Simulation summary

When diffusion of the interstitial O along the coincidence interface of RuAl(110) with O-terminated α-quartz SiO2(0001) (matched at 10:6 surface cells, rotated by 0°, SiO2 strained by 1.1% and -1%) is calculated with DFT (r2SCAN) (remark: this method missed its lab check; an idealized interface; the host has moments that may be an artifact; not relaxed in its magnetic state; the interface was relaxed in a higher electronic state), the migration activation energy E_a,m parallel to [001] is 2.45 eV, the migration activation energy E_a,m parallel to [1-10] is 2.25 eV, the lowest-direction migration energy relative to bulk is 0.66 eV and the migration barrier in the easiest direction minus the bulk's, plus the segregation energy is -2.50 eV.

We ran DFT (PBEsol) on migration of the Mg(Zn)–V(Zn) pair in zinc-blende ZnS [F-43m] (path: the lowest for long-range travel, charge -2) (remark: not checked against measurements) and found that its migration energy is 1.27 eV.

When zirconium diffusion via vacancies in MoSi2 [I4/mmm] (substituting for Mo, as a complex with a vacant Mo site) is calculated with optB86b-vdW on r2SCAN geometries (remark: not checked against measurements; an upper bound; activation energies built on it missed their lab check), the migration energy in the (001) plane is 5.72 eV and the E_saddle,max (solute hops) − E_min (solute–vacancy pair) is 3.70 eV.

We ran PBEsol on r2SCAN geometries on rhodium diffusion via vacancies in NbB2 [P6/mmm] (substituting for Nb, as a complex with a vacant Nb site) (remark: not checked against measurements; activation energies built on it missed their lab check) and found that its migration energy in the (001) plane is 4.88 eV, its upper bound on the barrier to 3D long-range migration, E_m is 8.18 eV and its E_saddle,max (solute hops) − E_min (solute–vacancy pair) is 1.62 eV.

We ran DFT (r2SCAN) on diffusion of the O interstitial or interstitialcy along the Σ5 (210)[001] symmetric tilt grain boundary in rock-salt TiN (remark: not checked against measurements) and found that its migration activation energy E_a,m parallel to [001] is 0.69 eV, its migration activation energy E_a,m parallel to [1-20] is 3.27 eV, its lowest-direction migration energy relative to bulk is -0.37 eV and its migration barrier in the easiest direction minus the bulk's, plus the segregation energy is -5.79 eV.

We ran DFT (r2SCAN) on diffusion of interstitial nickel in ZrC [Fm-3m] (remark: not checked against measurements) and found that its activation energy for migration in three dimensions is 1.02 eV and its highest saddle-point energy along the Ni diffusion path relative to bulk Ni is 5.34 eV.

We ran hybrid DFT (HSE06) on diffusion of interstitial hydrogen in zircon (ZrSiO4) (path: the lowest for long-range travel, charge -1) (remark: not checked against measurements) and found that its migration energy is 0.39 eV, its volume of migration, defined as +∂E_m/∂p is -0.6 Å³, its biaxial strain sensitivity of the activation energy for migration, (001) plane, tension positive is -12 meV/% and its strain derivative of the migration barrier for uniaxial stress along [100] (tensile strain positive) is -6 meV/%.

We ran RPBE on r2SCAN geometries on tin diffusion via vacancies in Al3Ni2 [P-3m1] (initial configuration Sn on Ni site plus V(Ni), ground-state pair has Sn shifted to the Al site) (remark: not checked against measurements; an upper bound; activation energies built on it missed their lab check) and found that its migration energy in the (001) plane is 2.39 eV, its upper bound on the barrier to 3D long-range migration, E_m is 2.70 eV and its E_saddle,max (solute hops) − E_min (solute–vacancy pair) is 1.79 eV.

When beryllium diffusion via vacancies in TiSi2 [Fddd] (Si-site substitutional–vacancy pair, vacancy also on the Si site, a shortest and c longest axis) is calculated with PBEsol on r2SCAN geometries (remark: not checked against measurements; activation energies built on it missed their lab check), the activation energy for migration in three dimensions is 0.69 eV and the E_saddle,max (solute hops) − E_min (solute–vacancy pair) is 0.69 eV.

We ran optB86b-vdW on r2SCAN geometries on iridium diffusion via vacancies in Ru [P6_3/mmc] (substituting for Ru, as a complex with a vacant Ru site) (remark: not checked against measurements) and found that its migration energy in the (001) plane is 2.50 eV, its upper bound on the barrier to 3D long-range migration, E_m is 2.59 eV, its E_saddle,max (solute hops) − E_min (solute–vacancy pair) is 2.50 eV and its vacancy–solute binding energy, positive for attraction is 0.10 eV.

We ran DFT (PBEsol) on diffusion of the substitutional P–V_Rh complex along the [1-10]-axis Σ3 (111) symmetric tilt grain boundary of RhAl (CsCl type) (remark: not checked against measurements) and found that its migration activation energy E_a,m parallel to [1-10] is 1.82 eV, its migration activation energy E_a,m parallel to [11-2] is 1.82 eV, its lowest-direction migration energy relative to bulk is -1.67 eV and its migration barrier in the easiest direction minus the bulk's, plus the segregation energy is -3.98 eV.

When diffusion of the substitutional Ge–V_Ru complex along the [1-10]-axis Σ3 (112) symmetric tilt grain boundary of RuAl (CsCl type) is calculated with DFT (r2SCAN) (remark: not checked against measurements; the defect's lowest form includes an antisite, and might come apart; a path might leave an antisite behind), the migration activation energy E_a,m parallel to [1-10] is 2.16 eV, the migration activation energy E_a,m parallel to [11-1] is 2.90 eV, the lowest-direction migration energy relative to bulk is -0.31 eV and the migration barrier in the easiest direction minus the bulk's, plus the segregation energy is -1.33 eV.

We ran DFT (r2SCAN) on tantalum diffusion via vacancies in AlTi2N [P6_3/mmc] (substituting for Al, as a complex with a vacant Al site) (remark: not checked against measurements; activation energies built on it missed their lab check) and found that its migration energy in the (001) plane is 1.05 eV and its E_saddle,max (solute hops) − E_min (solute–vacancy pair) is 1.05 eV.

When diffusion of the interstitial O in bulk NiAl is calculated with DFT (r2SCAN) (remark: this method missed its lab check), the E_m is 0.06 eV.

When yttrium diffusion via vacancies in Re [P6_3/mmc] (substituting for Re, as a complex with a vacant Re site) is calculated with PBEsol on r2SCAN geometries (remark: not checked against measurements), the energy barrier for migration parallel to [001] is 2.14 eV, the upper bound on the barrier to 3D long-range migration, E_m is 2.17 eV and the E_saddle,max (solute hops) − E_min (solute–vacancy pair) is 2.14 eV.

We ran DFT (r2SCAN) on diffusion of the pair of substitutional Sn and a vacancy on Si sites along the (211) twin boundary in C11b WSi2 (remark: not checked against measurements) and found that its migration activation energy E_a,m parallel to [1-20] is 2.27 eV, its migration activation energy E_a,m parallel to [21-5] is 2.27 eV and its lowest-direction migration energy relative to bulk is 1.33 eV.

We ran PBEsol on r2SCAN geometries on Mg migration by the vacancy mechanism in Ti5Si3 [P63/mcm] (on Ti's site, paired with a vacancy of Ti) (remark: not checked against measurements; a structure wasn't relaxed in its final electronic state; activation energies built on it missed their lab check) and found that its energy barrier for migration parallel to [001] is 2.84 eV, its upper bound on the barrier to 3D long-range migration, E_m is 3.32 eV and its E_saddle,max (solute hops) − E_min (solute–vacancy pair) is 1.56 eV.

When Nb migration by the vacancy mechanism in RuSi [Pm-3m] (on Si's site, paired with a vacancy of Si) is calculated with PBEsol on r2SCAN geometries (remark: not checked against measurements; activation energies built on it missed their lab check), the activation energy for migration in three dimensions is 4.09 eV and the E_saddle,max (solute hops) − E_min (solute–vacancy pair) is 4.09 eV.

When diffusion of O on interstitial sites along the (011) twin boundary in NiSi of MnP type is calculated with RPBE (remark: not checked against measurements; some host atoms leave their sites in the lowest form), the migration activation energy E_a,m parallel to [100] is 1.01 eV, the migration activation energy E_a,m parallel to [01-1] is 1.01 eV, the lowest-direction migration energy relative to bulk is 0.50 eV and the migration barrier in the easiest direction minus the bulk's, plus the segregation energy is 0.07 eV.

We ran DFT (r2SCAN) on diffusion of interstitial ruthenium in IrSi [Pnma] (short axis b, intermediate axis a, long axis c) (remark: not checked against measurements) and found that its energy barrier for migration parallel to [010] is 1.88 eV, its activation energy for migration in three dimensions is 2.56 eV and its highest saddle-point energy along the Ru diffusion path relative to bulk Ru is 4.18 eV.

We ran DFT (r2SCAN) on Ge migration by the interstitial mechanism in zinc-blende GaP [F-43m] (path: the lowest for long-range travel, charge 0) (remark: not checked against measurements) and found that its migration energy is 0.91 eV.

When diffusion of the pair of substitutional Mg and a vacancy on Al sites along the (112)[1-10] symmetric tilt grain boundary in θ-CuAl2 is calculated with DFT (r2SCAN) (remark: not checked against measurements; the defect's lowest form includes an antisite, and might come apart; a lower path may exist), the migration activation energy E_a,m parallel to [1-10] is 1.40 eV, the migration activation energy E_a,m parallel to [11-1] is 1.40 eV, the lowest-direction migration energy relative to bulk is 0.38 eV and the migration barrier in the easiest direction minus the bulk's, plus the segregation energy is -0.43 eV.

We ran optB86b-vdW on r2SCAN geometries on Sb migration by the vacancy mechanism in HfC [Fm-3m] (on C's site, paired with a vacancy of C) (remark: not checked against measurements; activation energies built on it missed their lab check) and found that its activation energy for migration in three dimensions is 3.90 eV and its E_saddle,max (solute hops) − E_min (solute–vacancy pair) is 3.35 eV.

When Zn migration by the vacancy mechanism in TiSi [Pnma] (on Si's site, paired with a vacancy of Si, axes b < c < a) is calculated with PBEsol on r2SCAN geometries (remark: not checked against measurements; activation energies built on it missed their lab check), the energy barrier for migration parallel to [100] is 2.91 eV, the upper bound on the barrier to 3D long-range migration, E_m is 2.99 eV and the E_saddle,max (solute hops) − E_min (solute–vacancy pair) is 2.77 eV.

When Re migration by the vacancy mechanism in Ti2AlC [P63/mmc] (on Al's site, paired with a vacancy of Al) is calculated with RPBE on r2SCAN geometries (remark: not checked against measurements; activation energies built on it missed their lab check), the migration energy in the (001) plane is 0.75 eV and the E_saddle,max (solute hops) − E_min (solute–vacancy pair) is 0.75 eV.

We ran DFT (r2SCAN) on diffusion of interstitial chromium in Ti2N [P4_2/mnm] (remark: not checked against measurements; a lower path may be missing) and found that its energy barrier for migration parallel to [001] is 0.27 eV, its upper bound on the barrier to 3D long-range migration, E_m is 2.03 eV and its highest saddle-point energy along the Cr diffusion path relative to bulk Cr is 5.19 eV.

We ran optB86b-vdW on r2SCAN geometries on Mn migration by the interstitial mechanism in V2N [P-31m] (remark: not checked against measurements; a lower path may be missing) and found that its migration energy in the (001) plane is 1.29 eV, its upper bound on the barrier to 3D long-range migration, E_m is 1.75 eV and its highest saddle-point energy along the Mn diffusion path relative to bulk Mn is 4.85 eV.

We ran RPBE on diffusion of the substitutional Zr–V_Al complex along the [1-10]-axis Σ3 (112) symmetric tilt grain boundary of IrAl (CsCl type) (remark: not checked against measurements) and found that its migration activation energy E_a,m parallel to [1-10] is 2.91 eV, its migration activation energy E_a,m parallel to [11-1] is 3.65 eV, its lowest-direction migration energy relative to bulk is -0.11 eV and its migration barrier in the easiest direction minus the bulk's, plus the segregation energy is -0.78 eV.

When Rh migration by the vacancy mechanism in Ta2C [P-3m1] (on Ta's site, paired with a vacancy of Ta) is calculated with RPBE on r2SCAN geometries (remark: not checked against measurements; activation energies built on it missed their lab check), the migration energy in the (001) plane is 3.15 eV, the upper bound on the barrier to 3D long-range migration, E_m is 5.29 eV and the E_saddle,max (solute hops) − E_min (solute–vacancy pair) is 2.88 eV.

When migration of the Nb(W)–V(W) pair in W [Im-3m] (path: the lowest for long-range travel) is calculated with RPBE, the migration energy is 1.64 eV.

When cobalt diffusion via vacancies in IrO2 [P4_2/mnm] (substituting for Ir, as a complex with a vacant Ir site) is calculated with RPBE on r2SCAN geometries (remark: not checked against measurements; a lower path may be missing; activation energies built on it missed their lab check), the energy barrier for migration parallel to [1-10] is 3.70 eV, the upper bound on the barrier to 3D long-range migration, E_m is 3.70 eV and the E_saddle,max (solute hops) − E_min (solute–vacancy pair) is 1.92 eV.

When Ir migration by the interstitial mechanism in CoSi2 [Fm-3m] is calculated with RPBE on r2SCAN geometries (remark: not checked against measurements), the activation energy for migration in three dimensions is 2.73 eV and the highest saddle-point energy along the Ir diffusion path relative to bulk Ir is 2.08 eV.